Simulation summary

| Crystal | Space group | Method | F$_{vib}$ including zero-point energy at 50 K [meV per atom] | F$_{vib}$ including zero-point energy at 100 K [meV per atom] | F$_{vib}$ including zero-point energy at 200 K [meV per atom] | F$_{vib}$ including zero-point energy at 298 K [meV per atom] | F$_{vib}$ including zero-point energy at 600 K [meV per atom] | F$_{vib}$ including zero-point energy at 1000 K [meV per atom] |
|---|---|---|---|---|---|---|---|---|
| Ba3CoRu2O9 | Cmcm | r2SCAN+U | 56 | 53 | 41 | 21 | -80 | -271 |
| monoclinic Ba$_2$SiS$_4$ | P2$_1$/m, monoclinic | r2SCAN+rVV10 | 38 | 34 | 15 | -14 | -144 | -375 |